Calculated properties

Compound	Space group	Case	Theory	Remark	Result	expt.
Be3Zn3S5Se	P3m1	-	PET-MAD-S 1.6 (machine-learned potential)	-	volume 17 Å³/atom	-
Ga₅N₂As₃	I4̄m2, tetragonal	-	r²SCAN+D3(BJ)-ATM	-	energy of formation -0.3 eV/atom	-
Ga₃BP₄	P4̄m2, tetragonal	-	DFT (PBEsol)	-	calculated band gap 0.5 eV	-
Ba2Ag5LaSe5S	Cm	+0.5% biaxial strain in the (010) plane	r²SCAN50	-	calculated smallest direct gap 4.588 eV	-
Ba₄AsP₁₁	P1, triclinic	-	PBEsol+D3(BJ)	-	calculated smallest direct gap 1.191 eV	-
LuH2Br	R-3m	-	HSE06+D3(BJ)	-	mean electron mass 0.56 m_e	-
NaSr₂LiCl₆	R3, rhombohedral	-	r2SCAN meta-GGA	without LO-TO splitting	top optical phonon 223 cm-1	-
W₂CuCS₂	P3m1, trigonal	-	TM	-	density of states within about 0.2 eV of the Fermi level 0.446 states/eV per atom	-
CsNaCdS₂	P3m1, trigonal	-	MS2	-	volume 28 Å³/atom	-
TiCo2Al	Fm-3m	on the lattice of TiAg2Al	WC	-	net moment 0.3 μB/atom	unstrained TiCo2Al (L2_1, Fm-3m): saturation moment per atom = 0.177 μB
KBaAs	P6₃/mmc, hexagonal	-	optPBE-vdW	without LO-TO splitting	top optical phonon 144 cm-1	-
MgCu₂SiS₂Se₂	Fmm2, orthorhombic	-	SOGGA11	doubtful	mean electronic relative permittivity 7.881; long-wavelength refractive index (mean over directions) 2.807	-
Sn₃Ge₈Pb	P3m1, trigonal	-	DFT (PBEsol)	-	bulk modulus 54 GPa	-
MAX-phase V₂GaC	-	under biaxial strain of +1.5% in the (0001) plane	MS-PBEl	-	volume 12 Å³/atom	-
ScZrRuRh	F-43m	-	DFT-LDA	-	lowest optical phonon at the zone centre (negative if imaginary) 171.8 cm⁻¹	-
ilmenite-type magnesium metagermanate	R3̄, rhombohedral	+1% [0001] uniaxial strain, lateral dimensions fixed	DFT (PBEsol)	-	energy relative to the unstrained cell 0.715 meV/atom; uniaxial stress, positive in tension 2.861 GPa	-